Simulation summary

Within DD-PBE0 on HSE06 geometries, an O interstitial next to a Ga-on-Zn antisite defect (O_i–Ga_Zn) in GaInO4Zn (P2/m) (Ga and Zn ordered in rows, charge 0, spin 1/2, about C1 symmetry, nucleus: Ga with 5 O at 1.81 to 2.18 Å, 1.81 Å from the atom with the most spin) (remark: this charge is never the stable one) is found to have a ⁶⁹Ga quadrupolar coupling constant CQ of -41.9 MHz and a net spin within the atom's Voronoi cell of -0.007 electrons.

Within DD-PBE0 on HSE06 geometries, interstitial Ga in wurtzite GaN (P63mc) (charge +2, spin 1/2, about C3v symmetry, nucleus: Ga with 3 N at 1.94 to 1.95 Å and 6 Ga at 2.43 to 2.51 Å, part of the defect and with the most spin) is found to have a ⁶⁹Ga quadrupolar coupling constant CQ of -3.36 MHz and a net spin within the atom's Voronoi cell of 0.331 electrons.

Within DD-PBE0 on HSE06 geometries, a H interstitial defect next to a Ga vacancy (H_i–V_Ga) in beta-Ga2O3 (charge -1, spin 1/2, on the Ga site with 4 O at a mean 1.84 Å, about Cs symmetry, nucleus: Ga with 4 O at 1.82 to 1.86 Å, 4.27 Å from the atom with the most spin) is found to have a ⁶⁹Ga quadrupolar coupling constant CQ of 15.8 MHz and a net spin within the atom's Voronoi cell of 0.000 electrons.